DFT results

DFT-PBEsol predicts that Re5B6 [P63/mmc] has a shear modulus of 259 GPa and an elastic modulus of 628 GPa.
DFT-r2SCAN gives the (10-1) surface of OsSi2 [C2/m] a WF of 4.82 eV.